According to ωB97X-D3(BJ), the gas-phase proton-transfer reaction Ti(CH3)Cl3 + H2O2 → Ti(OOH)Cl3 + CH4 has a Ti–C interatomic distance for the bond that reacts in the first reactant of 2.01 Å, a Mayer bond order of the reacting Ti-C bond in the first reactant of 1.20, a Hirshfeld partial charge on the Ti atom of the first reactant of 0.45 e, a d(H–O) of the reacting bond in the second reactant of 0.97 Å and a Mayer bond index for the H-O bond that reacts in the second reactant of 0.98.
At the ωB97X-D3(BJ) level, the gas-phase ligand-exchange reaction Ti(CH3)Cl3 + AlI3 → TiCl3I + Al(CH3)I2 shows a Ti–C interatomic distance for the bond that reacts in the first reactant of 2.01 Å, a Mayer bond order of the reacting Ti-C bond in the first reactant of 1.20, a Hirshfeld partial charge on the Ti atom of the first reactant of 0.45 e, a d(Al–I) of the reacting bond in the second reactant of 2.43 Å, a Mayer bond index for the Al-I bond that reacts in the second reactant of 1.29 and a q_Hirshfeld(Al) in reactant 2 of 0.35 e.